Simulation summary

Zn₃Ru₂La (P6/mmm, hexagonal) | DFT (r2SCAN) | unscreened plasma energy of the conduction electrons 4.05 eV | minimum principal-axis bare plasma energy ħω_p,min 2.86 eV | lowest-energy plasmon 6.19 eV | −ε′/ε″ (633 nm) 0.66 | absorptance averaged over the solar spectrum in the opaque limit 32 % | T_vis of a 10 nm film 26 %
BaMg6In6 (Immm) | DFT (r2SCAN) | interband imaginary permittivity ε″ at 0.5 eV 129 | interband imaginary permittivity ε″ at 0.75 eV 84 | interband imaginary permittivity ε″ at 1 eV 55 | interband imaginary permittivity ε″ at 1.25 eV 42 | interband imaginary permittivity ε″ at 1.5 eV 34 | interband imaginary permittivity ε″ at 2 eV 28